## quartz-type germanium dioxide, interstitial ruthenium (Ru(i)) diffusion, path: the lowest for long-range travel along one line, charge +1
HSE06 hybrid DFT results
remark: the supercell may bias an open shell's anisotropy; not checked against measurements
lowest principal value of the saddle's elastic dipole less the ground state's orientation average (positive if it expands the crystal): -0.2 eV
middle principal value of the saddle's elastic dipole less the ground state's orientation average (positive if it expands the crystal): 0.9 eV
highest principal value of the saddle's elastic dipole less the ground state's orientation average (positive if it expands the crystal): 4.8 eV

## wurtzite beryllium oxide, interstitial palladium (Pd(i)) diffusion, path: the lowest for long-range travel within one plane, charge 0
DFT (PBEsol) results
remark: not checked against measurements
lowest principal value of the saddle's elastic dipole less the ground state's orientation average (positive if it expands the crystal): -2.9 eV
middle principal value of the saddle's elastic dipole less the ground state's orientation average (positive if it expands the crystal): 3.4 eV
highest principal value of the saddle's elastic dipole less the ground state's orientation average (positive if it expands the crystal): 6.4 eV

## calcium fluoride (Fm-3m), interstitial oxygen (O(i)) diffusion, path: the lowest for long-range travel, charge 0
HSE06 hybrid DFT results
remark: a rival form or path lies close; not checked against measurements
lowest principal value of the saddle's elastic dipole less the ground state's orientation average (positive if it expands the crystal): 0.3 eV
middle principal value of the saddle's elastic dipole less the ground state's orientation average (positive if it expands the crystal): 4.2 eV
highest principal value of the saddle's elastic dipole less the ground state's orientation average (positive if it expands the crystal): 4.8 eV

## zincblende boron arsenide, interstitial germanium (Ge(i)) diffusion, path: the lowest for long-range travel, charge 0
HSE06 hybrid DFT results
remark: not checked against measurements
lowest principal value of the saddle's elastic dipole less the ground state's orientation average (positive if it expands the crystal): -12.1 eV
middle principal value of the saddle's elastic dipole less the ground state's orientation average (positive if it expands the crystal): -6.4 eV
highest principal value of the saddle's elastic dipole less the ground state's orientation average (positive if it expands the crystal): 10.4 eV